First-principles data

* m-HfO2, O interstitial (O_i), net spin 0 μB at charge +2 and 1 μB at charge +1: r2SCAN (remark: one charge would lose its carrier to a band; from an extrapolated curve; such barriers missed their lab check, and real ones can be far lower) classical electron-capture energy barrier from the crossing of the configuration-coordinate curves, initial charge +2 0.16 eV